Simulation summary

Within GGA-PBEsol, the (11-20) surface plane of intermetallic Li2Zn (R3m, #160) (film 10.0 angstroms in thickness) (remark: doubtful: it includes the strain energy of another functional's geometry) is found to have a surface formation energy of 0.4 J m⁻². Within GGA-PBEsol, the (0001) surface plane of beta-MoSi2 (film 6.6 angstroms in thickness) is found to have a surface formation energy of 2.3 J m⁻². The (001) surface of NbPS (Immm) (6.0 Å film) was studied in r2SCAN meta-GGA (remark: doubtful: it includes the strain energy of another functional's geometry), where its surface formation energy equals 1.5 J m⁻². The (100) surface of YB4 (P4/mbm) (3.5 Å film) was studied in DFT-LDA, where its surface formation energy equals 2.4 J m⁻². Within GGA-PBE, the (110) surface of HfTi2N3 (I4/mmm) (8.7 Å film) (remark: doubtful: it includes the strain energy of another functional's geometry) is found to have a surface formation energy of 1.3 J m⁻². Within MACE-MPA-0 (machine-learned potential), the (001) surface plane of alpha-WSi2 (film 3.9 angstroms in thickness) is found to have a surface formation energy of 2.2 J m⁻². The (11-20) surface plane of HgZnSSe (R3m, #160) (film 4.1 angstroms in thickness) was studied in MACE-MPA-0 (machine-learned potential), where its surface formation energy equals 0.2 J m⁻². Within PET-MAD-S 1.6 (machine-learned potential), the (100) surface plane of platinum palladium germanide PtPdGe2 (Pmn2_1, #31) (film 3.7 angstroms in thickness) is found to have a surface formation energy of 0.9 J m⁻². The (110) surface plane of intermetallic YAgIn (I4mm, #107) (film 9.9 angstroms in thickness) was studied in GGA-PBE, where its surface formation energy equals 0.7 J m⁻². Within GGA-PBEsol, the (001) surface plane of C49 TiSi2 (Cmcm, #63) (film 8.9 angstroms in thickness) is found to have a surface formation energy of 1.8 J m⁻². The (010) surface plane of monoclinic HfO2 (film 10.3 angstroms in thickness) was studied in r2SCAN meta-GGA, where its surface formation energy equals 2.9 J m⁻². The (10-10) surface plane of intermetallic Au2CuSn3 (P-3m1, #164) (film 3.7 angstroms in thickness) was studied in PET-OMAD-S (machine-learned potential), where its surface formation energy equals 0.6 J m⁻². The (110) surface plane of B1 ZrN (film 4.8 angstroms in thickness) was studied in GGA-PBEsol, where its surface formation energy equals 3.0 J m⁻². Within DFT-LDA, the (010) surface plane of intermetallic Ca3Au (Pnma, #62) (film 9.7 angstroms in thickness) (remark: doubtful: it includes the strain energy of another functional's geometry) is found to have a surface formation energy of 0.6 J m⁻². Within rigid-ion Morse (force field), the (0001) surface plane of ilmenite-type MgGeO3 (film 4.6 angstroms in thickness) is found to have a surface formation energy of 1.2 J m⁻². Within GGA-PBE, the (100) surface plane of intermetallic NaSn2 (Fmmm, #69) (film 11.6 angstroms in thickness) (remark: doubtful: it includes the strain energy of another functional's geometry) is found to have a surface formation energy of 0.2 J m⁻². Within vdW-DF-cx, the (110) surface of Ti2GaAl (Pmmm) (6.9 Å film) (remark: doubtful: it includes the strain energy of another functional's geometry) is found to have a surface formation energy of 2.0 J m⁻². Within GGA-PBEsol, the (11-20) surface plane of intermetallic AgAl3 (P-6m2, #187) (film 10.1 angstroms in thickness) is found to have a surface formation energy of 1.1 J m⁻². The (110) surface of MgO (Fm-3m) (14.9 Å film) was studied in SevenNet-0 (machine-learned potential), where its surface formation energy equals 2.1 J m⁻². When MgO (Fm-3m) is measured, the mean surface energy is 1.2 J/m² (approximate). Within PW91, the (001) surface plane of pyrite FeS2 (film 8.0 angstroms in thickness) (remark: doubtful: it includes the strain energy of another functional's geometry) is found to have a surface formation energy of 1.1 J m⁻². Within GGA-PBEsol, the (10-10) surface plane of Zr2AlN MAX phase (film 8.5 angstroms in thickness) (remark: doubtful: it includes the strain energy of another functional's geometry) is found to have a surface formation energy of 2.5 J m⁻². The (001) surface plane of rutile TiO2 (film 7.4 angstroms in thickness) was studied in GGA-PBEsol, where its surface formation energy equals 1.8 J m⁻². In the lab, TiO2 (rutile, P42/mnm) shows a mean surface energy of 2.2 J/m² (surface enthalpy). The (110) surface plane of cesium lithium chloride Cs2LiCl3 (Cmcm, #63) (film 4.2 angstroms in thickness) was studied in GGA-PBE, where its surface formation energy equals 0.1 J m⁻². The (110) surface of InN (F-43m) (5.3 Å film) was studied in PET-MAD-S 1.6 (machine-learned potential), where its surface formation energy equals 1.5 J m⁻².